Compound & Symmetry & System & Functional & Remark & Lowest ω_opt(Γ) (< 0 if imaginary) [1/cm] \\
\hline
L12 FePt3 & - & +3% [110] uniaxial strain & r2SCAN & not the ground state & 85.30 \\
AuGaNi2 & Fm-3m, No. 225 & - & PBEsol & - & 150.4 \\
Pb4CdSTe4 & R-3m & -0.8% biaxial strain in the (0001) plane & PET-OMAD-S (machine-learned potential) & - & 31.19 \\
SiTe & Cmc21, No. 36 & (010) biaxial strain, ε = -3% & PET-OMAD-S+D3(BJ) (machine-learned potential) & doubtful: it relaxed to a cell whose proportions differ from the given one's by over 8% & 47.42 \\